Within r²SCAN+rVV10, KGaBr4 [No. 88] is found to have a cell volume per atom of 32.6 Å³/atom.